{"formula": "Si vacancy (V_Si) near the SiO₂/4H-SiC(112̄0) interface", "case": "3-C, 1-O bonded site in 4H-SiC, 0.7 Å from interface 2", "xc": "TASK", "remark": "one site in one model; the defect moves or rebonds away from this site; includes a wider rearrangement of the stack; not converged with the cell's size; the same calculation in HSE06 missed its lab check", "(+2/+1) charge transition level above the VBM of 4H-SiC [eV]": 0.98}